DFT results

## Ru(0001)-p(2×2)-O (θ = 1/4, hcp sites), F atom (bonded to Ta, and to Ru of the surface) of intact adsorbed TaF5, coverage 0.99 × 10¹⁴ cm⁻²
PBEsol ΔSCF on r2SCAN+rVV10 geometries results
remark: its lab check passed, but had no case like this
F 1s binding energy (referenced to the Fermi level, calibrated to one measured line): 684.51 eV

## a-InGaZnO₄ obtained at a quenching rate of 3 K ps⁻¹, 17 O atoms (those within 4 Å of the defect) at an O vacancy holding two H (charge 0; as two H on metals; the missing O was bonded to 3 Ga; nearest metals Ga at 1.6 Å, Ga at 2.1 Å, Ga at 2.8 Å, Ga at 2.9 Å and Zn at 3.3 Å)
r2SCAN results
remark: not checked against measurements; a learned potential made the glass; includes a lasting rearrangement of the glass
average initial-state O 1s core-level binding energy shift relative to the same atoms in the defect-free structure: -0.13 eV